We ran PBE on the (110) La3Li4Ge4 surface in Immm, no. 71 and found that its work function is 2.62 eV.
We ran r2SCAN+rVV10 on CuBa2O2Br in R-3m, no. 166 and found that its density is 4.85 g/cm³, its energy above competing phases is -6 meV/atom and its cohesive energy is 4.90 eV/atom.
When [Cd(pz)2(NbOF5)] (pz = pyrazine) with an applied strain of −2% is calculated with r2SCAN-D4 geometry with van der Waals radii, the free diameter at the neck is 4.09 Å.
When the (010) Ga2PdTm surface in Cmcm, no. 63 is calculated with RPBE, the adsorption energy of CH3 by RPBE is 0.79 eV, the adsorption energy of C by RPBE is 2.26 eV and the adsorption energy of C less that of CH3 by RPBE is 1.48 eV.